amorphous InGaZnO4 with a low mass density of 4.75 g cm⁻³, Zn atom (bonded to 5 O; 2.43 Å from the defect) at interstitial H (charge +1; as a hydroxyl; nearest metals Zn at 2.3 Å, Zn at 2.4 Å, In at 2.6 Å, Zn at 2.7 Å and Ga at 2.9 Å)
functional: LAK on r2SCAN geometries
remark: such values missed their lab check; a learned potential made the glass
C_Q(⁶⁷Zn): -16.5 MHz